Calculated properties

Task: estimate the r²SCAN result for orthorhombic Nb₅ReNi₂B₆ (space group No. 38).
Answer: modulus of rigidity 198 GPa and tensile modulus 482 GPa

Q: What does r²SCAN give for cubic Li₃Y₃W₂O₁₂ (space group No. 230)?
A: The modulus of rigidity is 79 GPa and the tensile modulus is 201 GPa.

Task: estimate the r²SCAN result for rhombohedral PdPtF₆ (space group No. 148).
Answer: modulus of rigidity 22 GPa and tensile modulus 56 GPa

Task: estimate the r²SCAN result for orthorhombic Ta₄ReRu (space group No. 65).
Answer: modulus of rigidity 122 GPa and tensile modulus 317 GPa

Q: What does r²SCAN give for orthorhombic K₅Na₂LiSi₈ (space group No. 19)?
A: The modulus of rigidity is 10 GPa and the tensile modulus is 25 GPa.

Task: estimate the r²SCAN result for cubic LiY₃C (space group No. 221).
Answer: modulus of rigidity 36 GPa and tensile modulus 91 GPa

Task: estimate the r²SCAN result for elpasolite K₂NaFeF₆.
Answer: modulus of rigidity 29 GPa and tensile modulus 74 GPa

Q: What does r²SCAN+U+rVV10 give for monoclinic KNaTiCl₆ (space group No. 4)?
A: The modulus of rigidity is 7 GPa and the tensile modulus is 18 GPa.